Computed values

Q: What does DFT (PBEsol) give for trigonal Cs₂AlF₆ [P3̄m1] (at p = 15 GPa)?
A: The volume is 13.0 Å³ per atom.